Computed values

Formula & Space group & Theory & Result & measured \\
\hline
CoGeMo2Se6 & Pm & r2SCAN+rVV10 & formation energy -0.53 eV/atom & - \\
SnFeMn & Pnma & DFT-r2SCAN & formation energy 0.10 eV/atom & - \\
AgIr$_{2}$Cr & Pmma & DFT-r2SCAN & formation energy -0.14 eV/atom & - \\
CuCrO2 & R-3m & r2SCAN+U & bulk modulus 170 GPa & bulk modulus 156 GPa (delafossite, powder, 298 K, 3rd-order Birch-Murnaghan fit, high-pressure XRD) \\